Formula	Symmetry	System	Method	Remark	Result
antipolar Pbca phase of Hf₀.₅Zr₀.₅O₂ with Sc substituted on 6.25% of the cation sites and 1.56% of the O sites vacant for charge compensation	-	clamped to the polar phase's (111) plane at -1% biaxial strain, in its own lowest orientation, one quasi-random Hf15Zr15Sc2O63 cell	DFT (r2SCAN)	not checked against measurements	computed electronic band gap (counting any defect levels) 4.02 eV
amorphous Al₂O₃ surface bearing 7.2 OH groups per nm²	-	3-hexyne adsorbed, 1.11 nm² cell, gas at 10 Pa	transition-state theory on HSE06-D3(BJ)//r²SCAN+rVV10	not checked against measurements; includes a surface proton's move; one patch of a glass that a learned potential made; the slab has a lower form	log10 of the equilibrium site occupancy (fraction of sites) by the intact molecule at 250 °C, neglecting reactions -5.2
interstitial O in amorphous InGaZnO4 (cooled at 270 K/ps)	-	at a site where it rests at charge 0 as a peroxide ion, with O bonded to Ga at 1.95 Å, Zn at 2.02 Å, and O bonded to Zn at 1.95 Å, In at 2.15 Å	hybrid DFT (HSE06)	a learned potential made the glass; not checked against measurements, and a related check on crystals missed; a single hole may be bound too weakly; one site in one model	effective correlation energy U -0.75 eV
a-In–Ga–Zn–O with cation ratio In:Ga:Zn = 2:1:1	-	O atom (bonded to 2 In and 1 Zn; 3.74 Å from the defect) at interstitial H (charge +1; as a hydroxyl; nearest metals Zn at 2.3 Å, In at 2.6 Å, In at 2.7 Å, In at 2.9 Å and In at 2.9 Å)	LAK on r²SCAN geometries	such values missed their lab check; a learned potential made the glass	¹⁷O QCC (C_Q) 3.89 MHz
Mo (110), bare	-	reaction Hf(NEtMe)4 → Hf(NEtMe)3* + NEtMe* (Hf(NEtMe)4 = tetrakis(ethylmethylamido)hafnium), 1.12 nm² cell	optB88-vdW//r²SCAN+rVV10	not checked against measurements	ΔEr for forming the adsorbed products from the non-interacting reactants, with the surface annealed -3.14 eV
*HN(CH₃)₂ → *CH₃NHCH₂ + *H over Rh(111)	-	-	harmonic transition-state theory on RPBE//rev-vdW-DF2	-	log10 of the rate constant of the forward reaction in s⁻¹ at 200 °C 4.7; log10 of the rate constant of the forward reaction in s⁻¹ at 300 °C 6.1; log10 of the rate constant of the forward reaction in s⁻¹ at 400 °C 7.1; log10 of the reverse rate constant in s⁻¹ at 300 °C, per site at unit coverages 5.6; reactive sticking coefficient at 300 °C (log10) -8.0
MoO(OH)* dissociation to MoO₂* + H* over the hexagonal MoSi₂(10-11) surface with Si termination	-	-	RPBE//rev-vdW-DF2	-	ETS − EIS, with the adsorbed reactant as initial state 0.71 eV
monoclinic HfO₂	P2₁/c	interstitial Hf, net spin 0 μB at charge 0 and 1 μB at charge -1	DD-r²SCAN	a lower electronic state was found; from an extrapolated curve; such barriers missed their lab check, and real ones can be far lower	classical electron trapping barrier from configuration-coordinate potential energy curves, defect charge 0 before capture 0.00 eV; Marcus barrier for electron capture in charge state 0 0.00 eV
scission of the Si-N bond of Si(NH₂)₃-N(SiH₃)₂ (a Si3N4 model cluster) by H₂F₃⁻ in aqueous solution	-	3 further explicit waters, etchant at 1 mol/L, associative path	PBE0-D3(BJ)/SMD//B3LYP-D4	this method missed its lab check; the change with temperature is unreliable; probably overstates the barrier, as another protonated group would leave first; ωB97M-V's Si-N barriers are far below those from measured etch rates	log10 of the Eyring rate constant per bond (s⁻¹) at 80 °C and 1 M etchant 1.6
TiN	Fm-3m	step along [011] on the (100) surface, unreconstructed, one layer high, from the vicinal (5 -1 1) surface with terraces 7.4 Å wide, lowest-energy edge termination in PBEsol at midway chemical potentials, whose least coordinated atom is N with 3 neighbours, with 0.5 more N atoms per period than the crystal and its terraces would have	RPBE on rescaled PBEsol geometries	such dipoles came out smaller than the few measured ones	dipole moment per step-edge period μ_step (positive for a work function decrease) -0.646 D
gas-phase dissociative electron attachment e⁻ + TiCp(OMe)2 → TiCp(OMe) + OCH3⁻	-	-	ωB97M-V//ωB97X-D3(BJ)	not checked against measurements	thermochemical onset at 0 K 2.87 eV
Sn₅La₃	Cmcm	r2SCAN structure, axes b < a < c	PBEsol + Boltzmann transport with a constant relaxation time	the same calculation in r2SCAN missed its lab check on Hall coefficients for a constant mean free path	initial slope dρ_H/dB of the ordinary Hall resistivity for B ∥ a at 295 K (negative if electron-like) -7.63 ×10⁻¹⁰ m³/C; ordinary low-field Hall coefficient RH for B ∥ b at 295 K (negative for electrons) -11.5 ×10⁻¹⁰ m³/C; low-field ordinary Hall coefficient RH at 295 K for B ∥ c -4.86 ×10⁻¹⁰ m³/C; directionally averaged low-field Hall coefficient R0 at T = 295 K -8.00 ×10⁻¹⁰ m³/C
the second transition state in the aqueous cleavage of the Si-Ge bond of Si(GeH3)F2-GeH3 (a cluster model of SiGe) by water	-	3 further explicit waters, in pure water, associative path; at this point: Si-Ge breaks	B3LYP-D4/C-PCM	-	Si–Ge distance to the leaving group 3.284 Å; imag. freq. (abs. value) 67 cm-1
a-In–Ga–Zn–O with cation ratio In:Ga:Zn = 4:1:1	-	In atom (bonded to 5 O; 3.32 Å from the defect) at interstitial H (charge +1; as a hydroxyl; nearest metals In at 2.7 Å, Ga at 2.7 Å, In at 2.7 Å, In at 2.8 Å and In at 2.9 Å)	DFT (r2SCAN)	such values missed their lab check, which had only other elements; a learned potential made the glass	quadrupole coupling constant C_Q of ¹¹⁵In -331 MHz; EFG asymmetry parameter η 0.63
protolytic cleavage of a ligand from TiBr₄ by (CH₃)₂NNH₂ yielding Ti(CH₃N(CH₃)NH)Br₃ and HBr in the gas phase	-	-	ωB97M-V//ωB97X-D3(BJ)	-	quantum tunnelling correction factor at 100 °C from the Eckart model for the highest transition state 1; quantum tunnelling correction factor at 200 °C from the Eckart model for the highest transition state 1; quantum tunnelling correction factor at 300 °C from the Eckart model for the highest transition state 1; quantum tunnelling correction factor at 400 °C from the Eckart model for the highest transition state 1
the reaction NH2* + O* → NH* + OH* on Ni-terminated δ-Ni2Si(100) (axes b < a < c)	-	-	rev-vdW-DF2	-	length of the breaking N-H bond in the transition state 3.81 Å; transition-state H–O distance for the bond being formed 0.97 Å; rigid-slab imaginary frequency at the first-order saddle point, given as a positive number 466 cm-1; q_ads(TS), net Bader charge -1.90 e; zero-point energy correction to the forward activation energy -0.10 eV
cleavage of nitrogen from surface-bound CH₃C(CH₂)(CH₃)N, with CH₃C(CH₂)CH₃ and N both staying adsorbed, on TaSi₂(10-12) terminated by silicon	-	-	harmonic transition-state theory on RPBE//rev-vdW-DF2	the surface itself rearranges; the barrier may be far too high, as the path may not begin at the reactant's lowest pose	log10 of the rate constant of the forward reaction in s⁻¹ at 200 °C 7.3; log10 of the rate constant of the forward reaction in s⁻¹ at 300 °C 8.5; log10 of the rate constant of the forward reaction in s⁻¹ at 400 °C 9.3; log10 of the reverse rate constant in s⁻¹ at 300 °C, per site at unit coverages 9.5
H₂O/m-WO₃(001) (clean surface)	-	coverage 0.92 per nm², intact	r²SCAN+rVV10	-	binding energy to the surface (negative if bound) -1.24 eV
4H-SiC	P6₃mc	defect pair of antisite C on the Si sublattice and O incorporated on the C sublattice, in its lowest form at each charge	DFT (r2SCAN)	not checked against measurements	trap level Et − Ev (0/+) 2.09 eV; pressure derivative of the (+1/0) level position above the valence-band maximum 1 meV/GPa; pressure coefficient of the depth of the (+1/0) charge transition level below the conduction band edge 1 meV/GPa
HfCl₄ adsorbed on fluorinated bixbyite In₂O₃(111) with 10.1 F per nm²	-	coverage 0.56 per nm², intact	r²SCAN+rVV10	not checked against measurements; one of several forms of this termination; a bond of the surface opens	binding energy to the surface (negative if bound) -2.53 eV
m-ZrO₂ (011) slab in vacuum (P21/c, 8 cation layers)	-	with 1 HCl taken up on each face per 38 Å² cell	r²SCAN+rVV10	not checked against measurements	mean cation Bader charge QB in cation layer 1 from the surface, averaged over the upper and lower faces 2.64 e; mean cation Bader charge QB in cation layer 2 from the surface, averaged over the upper and lower faces 2.67 e; mean cation Bader charge QB in cation layer 3 from the surface, averaged over the upper and lower faces 2.68 e; mean cation Bader charge QB in cation layer 4 from the surface, averaged over the upper and lower faces 2.67 e
dissociation of adsorbed SiCl₂OCH(CH₃)₂ into adsorbed CH₃CH(CH₃)O and SiCl₂ on Si-terminated C49 TiSi₂(021) (lattice parameters a < c < b)	-	-	rev-vdW-DF2	-	length of the breaking O-Si bond in the transition state 2.36 Å; rigid-slab imaginary frequency at the first-order saddle point, given as a positive number 105 cm-1; q_ads(TS), net Bader charge -0.92 e; zero-point energy correction to the forward activation energy -0.05 eV
gas-phase dissociation WO2(OiPr)2 → WO(OiPr)2 + O	-	-	r²SCAN-D4//ωB97X-D3(BJ)	not checked against measurements	energy required to break the bond at T = 0 K 7.32 eV
uncovered (0001) surface of beta-phase Si₃N₄	-	etch step CH2F2(g) → CH2F (on 1 N) + F (on 1 Si) (CH2F2 breaking its C-F bond), 1.50 nm² cell	transition-state theory on rev-vdW-DF2//r²SCAN+rVV10	not checked against measurements; the surface is metastable, as it has a lower form	log10 of the rate constant in s⁻¹ for passage from the adsorbed state through the TS at 25 °C 10.4; log10 of the rate constant in s⁻¹ for passage from the adsorbed state through the TS at 250 °C 11.4; log10 of the rate constant in s⁻¹ for passage from the adsorbed state through the TS at 600 °C 12.0
Si₀.₅Ge₀.₅(100)-(2×1) surface, each dimer atom capped by one H	-	etch step H(g) → H (on its neighbour Si), with the surface's Ge-Si parted (the first reaction of H• near the Ge-Si dimer bond of (*Si)2(*SiH)GeH), at a site where one Si atom starts bonded to H at 1.49, Ge at 2.38, Ge at 2.39, Ge at 2.44 Å, 1.22 nm² cell	r²SCAN+rVV10	one random arrangement of the alloy	d_Si-H (new bond, product) 1.50 Å
B1-phase GaN with B occupying 2.08% of cation sites	-	stress-free, one quasi-random Ga47BN48 cell	r²SCAN+rVV10	-	Q_Bader(Ga), mean 1.76 e; Q_Bader(B), mean 2.26 e; Q_Bader(N), mean -1.77 e
atomic oxygen adsorbate layer on the Sc/Si-terminated ScSi(010) slab (bulk cell with c < a < b)	-	1.16 nm² cell	RPBE//rev-vdW-DF2	not checked against measurements; the surface itself rearranges; at best metastable in rev-vdW-DF2; the program warned about an electronic state; may be far too high, as forms that rebuild the surface were set aside	average formation energy per adsorbate with respect to O₂ gas, 16.3 adsorbates/nm² -3.56 eV
one Ru atom adsorbed on the Cu(100) slab with an applied equibiaxial tensile strain of 3%	-	-	transition-state theory on r²SCAN+rVV10	not checked against measurements; the adatom is metastable, as it's lower once it enters or rearranges the surface	adatom hop rate per path along the easy diffusion direction at 25 °C 0.081 s⁻¹; adatom hop rate per path along the easy diffusion direction at 100 °C 45 s⁻¹; adatom hop rate per path along the easy diffusion direction at 250 °C 61000 s⁻¹; adatom hop rate per path along the easy diffusion direction at 400 °C 3.3e+06 s⁻¹
TiI₄ + SiF₂ → Ti(SiF₂I)I₃ (insertion, gas phase)	-	-	ωB97X-D3(BJ)	the bond is only partly broken in the product	interatomic distance of the former Ti–I bond in the product 2.77 Å; Ti–I Mayer bond order in the product (broken bond) 0.70; length of the newly formed Ti–Si bond in the product 2.44 Å; Mayer bond order (MBO) of the newly formed Ti–Si bond in the product 0.87; length of the newly formed Si–I bond in the product 2.52 Å; Mayer bond order (MBO) of the newly formed Si–I bond in the product 0.82
Mg replacing Zn, plus added H, near the interface of an amorphous HfO₂ layer on amorphous InGaZn₄O₇	-	2.3 Å into the amorphous InGaZn4O7 from interface 1	hybrid DFT (HSE06)	one site in one model; shallow levels aren't counted	stable charge q between the valence and conduction band edges of a-InGaZn₄O₇ 1 e
S substituting for Si at the coincidence interface of B20 CoSi(001) with Ru(0001)	-	one solute atom per 0.96 nm², matched at 5:15 surface cells, rotated by 11.6°, Ru strained by 2.5% and -1.4%	RPBE	the same calculation in r2SCAN missed its lab check; an idealized interface, with no sites tried inside the Ru; the interface was relaxed in a higher electronic state; the host has moments that may be an artifact; the conductor would break within itself first	solute-induced change in the work of separation per solute atom in the Rice-Wang model, solute on the Ru side after fracture (negative = embrittling) -1.43 eV
anatase TiO2 with 2 Y for Ti and 2 interstitial Li in 8 formula units	-	lowest arrangement found, stress-free, space group P-1	r²SCAN+rVV10	not checked against measurements; the anatase cell is partly reconstructed	O weight at the valence band maximum (VBM) 0.98; Ti-projected weight of the conduction band edge 0.96